Calculated properties

We ran r2SCAN meta-GGA on the tin–phosphorus complex (SnSi–PSi) in low quartz (SiO$_{2}$) (net magnetization 1 μB (q = 0), 0 μB (q = -1), metastable geometry for q = -1) (remark: such barriers missed their lab check, and real ones can be far lower) and found that its electron capture barrier E$_{b}$ (classical, CCD, initial charge state q = 0) is 0.12 eV, its activation barrier for capture of an electron at charge 0, Marcus model is 0.10 eV, its classical activation energy for hole capture at charge -1, from the CC diagram is 2.44 eV and its Marcus activation energy for hole capture by the defect in charge state -1 is 1.46 eV.
When Au on Si's site next to Ge on Si's site in diamond cubic Si [Fd-3m] (net spin 3 μB at charge 0 and 2 μB at charge -1, in a metastable form at charge -1) is calculated with DD-r²SCAN (remark: the spin is unsure; the pair isn't bound at some charges), the (0/-) level relative to the valence band maximum is 0.76 eV and the (0/-) level's depth below the conduction band minimum is 0.39 eV.
When the nitrogen–calcium complex (NO–CaHf) in baddeleyite-type HfO$_{2}$ (charge +1, spin 1, on the O site with 3 Hf at a mean 2.08 Å, about C1 symmetry, nucleus: Hf with 7 O at 2.06 to 2.30 Å and 1 N at 2.93 Å, 2.93 Å from the atom with the most spin) is calculated with r²SCAN on HSE06 geometries (remark: the isotropic part lacks core polarization), the isotropic hyperfine coupling constant of ¹⁷⁷Hf is 7.92 MHz and the axial part (A∥ − A$_{iso}$)/2 of the ¹⁷⁷Hf hyperfine tensor is 0.83 MHz.